First-principles data

compound & system & theory & remark & ΔE(stoichiometric → N-rich interface), with N taken from N2 at 0 K, uncorrected [eV per N added] \\
\hline
a shorted capacitor of wurtzite AlN (0001) between Ti-ended TiN(111) electrodes & 8 cation planes thick, rock-salt TiN strained to fit the film, abrupt single-domain model, with 2/3 N added for each outermost cation at its top interface, polarized toward the top interface & spin-polarized r²SCAN+rVV10 on geometries relaxed without spin & not checked against measurements; includes any change in the interface's reconstruction & -2.84 \\
wurtzite AlN(0001) thin-film capacitor with its top and bottom Pt(111) electrodes shorted together & 8 cation planes thick, fcc Pt strained to fit the film, abrupt single-domain model, with 1 N added for each outermost cation at its top interface, polarized away from the top interface & PBEsol on r²SCAN+rVV10 geometries & not checked against measurements; an electrode reconstructed; an electrode reconstructed in the reference capacitor; includes any change in the interface's reconstruction & 1.31 \\